Simulation summary

Formula & Space group & Case & Method & Cell volume per atom [Å³ per atom] \\
\hline
Ni2SeTe & P-6m2 & - & PBE & 17.1 \\
trigonal In$_8$Te$_3$Se$_3$S$_2$ & P3m1 & -1.2% strain applied along the [1-100] axis & PET-OMat-S+D3(BJ) (machine-learned potential) & 30.6 \\